Substitutional Mg on the Sc site neighboring substitutional F on the O site in cubic scandium oxide (charge 0, on the Sc site with 6 O at 2.12 Å) was studied in r2SCAN, where its Bader charge of O (one atom 2.1 Å from the defect's centre) equals -1.41 e, its Bader charge of O (one atom 2.2 Å from the defect's centre) equals -1.41 e, its Bader charge of O (mean over 2 atoms 2.5 Å from the defect's centre) equals -1.41 e, its Bader charge of Sc (mean over 2 atoms 2.6 Å from the defect's centre) equals 2.08 e, its Bader charge of Sc (one atom 3.0 Å from the defect's centre) equals 2.07 e and its Bader charge of O (one atom 3.1 Å from the defect's centre) equals -1.41 e.